Calculated properties

r²SCAN predicts that GeNa2Se3(010) surface [P21/c, monoclinic] has a surface energy of 0.22 J m⁻².

r2SCAN, for the best-conducting or the mean polarisation gives GaGePt4Sc2 [P4/mmm, tetragonal] (remark: above a zero of ε1 at 0.39 eV that is too damped to count) a lowest plasmon energy for the most conductive or the average polarisation of 13.41 eV.